First-principles data

Within DFT (r2SCAN), Ti2MoZn(001) surface (P4/mmm) is found to have a surface energy γ of 1.77 J/m2.
A (0001) slab of CBTS (BaCu2SnS4) (P3121) was studied in DFT (r2SCAN), where its surface energy γ equals 0.51 J/m2.
Within DFT (r2SCAN), a (10-10) slab of praseodymium indate (PrInO3) (P63cm) is found to have a surface energy γ of 1.06 J/m2.
Zr5InPb3(11-20) surface (P63/mcm) was studied in DFT (r2SCAN), where its surface energy γ equals 1.36 J/m2.
CuZr4S8(0001) surface (P3m1) was studied in DFT (r2SCAN), where its surface energy γ equals 0.15 J/m2.
Mn2CoGe(011) surface (Imm2) was studied in DFT (r2SCAN), where its surface energy γ equals 1.71 J/m2.
The (001) surface of Sr23PbHf4O32 (Cmmm) was studied in DFT (r2SCAN), where its surface energy γ equals 0.65 J/m2.
Within DFT (r2SCAN), the (10-14) surface of MnAl5 (R-3c) is found to have a surface energy γ of 1.13 J/m2.
Within DFT (r2SCAN), Co2Al2Si(0001) surface (P-3m1) (nonmagnetic calculation) is found to have a surface energy γ of 1.99 J/m2.
tetragonal Nb5Ge3(411) surface was studied in DFT (r2SCAN), where its surface energy γ equals 2.15 J/m2.
Sr4GaSb(001) surface (Pmn21) was studied in r2SCAN+rVV10, where its surface energy γ equals 0.60 J/m2.
The (110) surface of V5Si3 (I4/mcm) was studied in DFT (r2SCAN), where its surface energy γ equals 2.77 J/m2.